First-principles data

With r2SCAN meta-GGA, we obtain for BaZn2Sn2 (P4/nmm, #129) a λ_e-ph of 0.37, a share of the total EPC constant due to the three lowest-frequency phonon branches of 22 %, a superconducting transition temperature of 0.00 K, an anisotropic superconducting transition temperature of 0.00 K, an electronic heat capacity coefficient renormalised by electron-phonon coupling of 3.8 mJ/(K² mol of formula units) and a density of states at the Fermi level for both spins of 0.23 per eV per atom.